First-principles data

According to r²SCAN with semicore states, an In atom (bonded to 5 O at 2.07 to 2.22 Å) in low-density a-InGaZnO4 (ρ = 4.75 g/cm³) (quenched structure 4, no defects) (remark: such values missed their lab check, which had only other elements; a learned potential made the glass) has an indium-115 quadrupolar coupling C_Q of 239 MHz.